Calculated properties

A neutral Pt-on-Se antisite (next to 3 Pt) in SnPt2S2Se4 (space group C2/m) (27-atom cell) was studied in r2SCAN+rVV10, where its calculated widest gap near the Fermi level equals 0.757 eV and its calculated gap between filled and empty levels equals 0.757 eV.
Within PBE0, Se-site S in chalcopyrite CuBSe2 (sublattice concentration 1/16) is found to have a calculated widest gap near the Fermi level of 3.070 eV and a calculated gap between filled and empty levels of 3.070 eV.
Hg5Zn2Se7 (space group P1, no. 1) was studied in HSE06, where its calculated widest gap near the Fermi level equals 0.537 eV and its calculated gap between filled and empty levels equals 0.537 eV.
K4AuCuAs2 (space group C2/m, no. 12) was studied in LDA, where its calculated widest gap near the Fermi level equals 0.968 eV and its calculated gap between filled and empty levels equals 0.968 eV.
Zn-site Cd in BeZnI4 (space group I222, no. 23) (sublattice concentration 1/8) was studied in HSE06+D3, where its calculated widest gap near the Fermi level equals 4.310 eV and its calculated gap between filled and empty levels equals 4.310 eV.
Ge-site Sn in KGeH3 (space group Pm, no. 6) (sublattice concentration 1/6) was studied in HSE06, where its calculated widest gap near the Fermi level equals 3.451 eV and its calculated gap between filled and empty levels equals 3.451 eV.
Within DD-RSH-CAM, neutral interstitial F in InCrGaF6 (space group C2, no. 5) (27 atoms per supercell) is found to have a calculated widest gap near the Fermi level of 5.886 eV, a calculated gap between filled and empty levels of 5.886 eV, a net spin moment of the cell of 11 μB and a largest spin moment on one atom of 3.401 μB.
S substituting for Te (site 1 of 3) in Cd3HgSeTe3 (space group P1) (1 in 12) was studied in SOGGA11-X, where its calculated widest gap near the Fermi level equals 2.588 eV and its calculated gap between filled and empty levels equals 2.588 eV.